Mg2Hg4Se4TeS (space group Cm)
functional: DFT (PBEsol)
formation energy: -0.50 eV per atom

ZnRh7 (space group Fm-3m)
functional: r2SCAN meta-GGA
shear modulus (Hill average): 133.6 GPa
Young's modulus (Hill average): 341.9 GPa
elastic constant C11: 383.1 GPa
elastic constant C12: 196.5 GPa
elastic constant C44: 169.9 GPa
Poisson's ratio (Hill average): 0.280

triclinic Cu4Ni2Pd (space group P-1)
functional: r2SCAN meta-GGA
density: 9.725 g/cm³
mean distance to the nearest neighbour: 2.493 Å
lattice constant a: 4.400 Å
lattice constant b: 4.404 Å
lattice constant c: 4.417 Å
mean distance from the Pd site to its 12 nearest neighbours: 2.565 Å

monoclinic AgCu4Ni5Sn2 (space group Cm)
functional: MACE-MPA-0 (machine-learned potential)
volume: 13.4 Å³ per atom

Heusler Au2CeIn
functional: DFT-LDA
magnetic moment: 0.10 μB per atom

orthorhombic AlMgNO (space group Pmc2_1)
functional: DFT-LDA
electron effective mass: 0.31 electron masses

NiCrSb2 (space group P63/mmc), on the lattice of NiWSb2
functional: r2SCAN meta-GGA
elastic constant C13: 81.84 GPa
elastic constant C33: 130.0 GPa
elastic constant C44: 63.02 GPa
largest spin moment on one atom: 3.521 μB
Poisson's ratio (Hill average): 0.330
longitudinal speed of sound in a polycrystal: 4.153 km/s

orthorhombic N2NbTa (space group Pmma)
functional: LAK
remark: doubtful: it includes the strain energy of another functional's geometry
formation energy: -1.11 eV per atom